Computed values

MACE-MPA-0 (machine-learned potential) run on Ru2PtNi in Cm, (010) surface, 4.0 Å film finished: γ_surf = 2.42 J/m^2